Nb4STe9Zr in Cm was studied in r2SCAN+rVV10, where its heat of formation equals -0.7 eV atom⁻¹.
Within r2SCAN+rVV10, Al6Ga2Mn in P-62m is found to have a heat of formation of 0.0 eV atom⁻¹.
Within DFT-HSE06, GaSiZr6 in P-6m2 (remark: doubtful: it includes the strain energy of another functional's geometry) is found to have a heat of formation of -0.4 eV atom⁻¹.
Pd4Si4Ti3 in Immm was studied in DFT-PBEsol, where its heat of formation equals -0.8 eV atom⁻¹.
Zr4RhGa in P4/mcc was studied in PET-OMat-S (machine-learned potential), where its heat of formation equals -0.5 eV atom⁻¹.
Br6K2Sn in I4/m was studied in LAK, where its heat of formation equals -1.5 eV atom⁻¹. Experimentally, Br6K2Sn (phase not stated) has a formation enthalpy of -1218 kJ/mol (298 K).
Within DFT-HSE06, LuOSi in R-3m (remark: doubtful: it includes the strain energy of another functional's geometry) is found to have a heat of formation of -2.3 eV atom⁻¹.
CoCr2 in Fd-3m was studied in DFT-r2SCAN (remark: doubtful: a missing or small moment may come from starting with too little spin, or none), where its heat of formation equals 0.6 eV atom⁻¹.
Within SOGGA, Ir2LaZn2 in I4/mmm is found to have a heat of formation of -0.3 eV atom⁻¹.
Within rev-vdW-DF2, Te3W4 in R-3m is found to have a heat of formation of 0.6 eV atom⁻¹.
Ca2SiTe4 in P21/m was studied in DFT-HSE06, where its heat of formation equals -1.0 eV atom⁻¹.
Within r2SCAN+rVV10, HfSe2 in R-3m is found to have a heat of formation of -1.5 eV atom⁻¹.
AgBr5Mg2 in Cmcm was studied in DFT-PBEsol, where its heat of formation equals -1.2 eV atom⁻¹.
Within PET-OMAD-S (machine-learned potential), Ca2SSb2Sr2 in I4/mmm is found to have a heat of formation of -1.4 eV atom⁻¹.
Co5Cr2Mn in Cmmm was studied in DFT-PBEsol, where its heat of formation equals 0.0 eV atom⁻¹.
Au8In3Sn in R3m was studied in r2SCAN+SOC, where its heat of formation equals 0.0 eV atom⁻¹.
Within rev-vdW-DF2, OP2S2 in C2/m is found to have a heat of formation of -0.5 eV atom⁻¹.
Nb4Ni9Ti2 in P-1 was studied in DFT-HSE06 (remark: doubtful: it includes the strain energy of another functional's geometry), where its heat of formation equals -0.1 eV atom⁻¹.
AlLaO in P4/nmm was studied in DFT-PBEsol, where its heat of formation equals -1.9 eV atom⁻¹.
Within rVV10, AsNb in I41md is found to have a heat of formation of -0.6 eV atom⁻¹.
Within DFT-PBEsol, Ga5HfMn2 in I4/mmm (ferromagnetic) is found to have a heat of formation of -0.3 eV atom⁻¹.
IrOs5 in Amm2 was studied in DFT (LDA) (remark: doubtful: it includes the strain energy of another functional's geometry), where its heat of formation equals 0.0 eV atom⁻¹.
Within PET-OMat-S (machine-learned potential), MnCoPtNi in Pmmm is found to have a heat of formation of -0.2 eV atom⁻¹.
Within MACE-MPA-0 (machine-learned potential), Pb3CdS2Se2 in R-3m is found to have a heat of formation of -0.5 eV atom⁻¹.
C6Cl3F3 in C2/c was studied in rev-vdW-DF2, where its heat of formation equals -0.5 eV atom⁻¹.
Co2GaSc3 in P4/mmm (ferromagnetic) was studied in DFT-PBEsol, where its heat of formation equals -0.5 eV atom⁻¹.
KCs3I4 in Cmmm was studied in SevenNet-0 (machine-learned potential), where its heat of formation equals -1.7 eV atom⁻¹.
TaCd in Cmme was studied in RPA@r2SCAN, where its heat of formation equals 0.1 eV atom⁻¹.
Within DFT-r2SCAN, NbPtSe6Sn in R3 (remark: doubtful: it includes the strain energy of another functional's geometry) is found to have a heat of formation of -0.5 eV atom⁻¹.
Within PET-MAD-S 1.6 (machine-learned potential), CaPt6Ti in P4/mmm is found to have a heat of formation of -0.8 eV atom⁻¹.
Within DFT (LDA), Na2SSe3Ta2 in P3m1 is found to have a heat of formation of -1.1 eV atom⁻¹.
Within MACE-MPA-0 (machine-learned potential), NTiZr3 in Pm-3m is found to have a heat of formation of -0.7 eV atom⁻¹.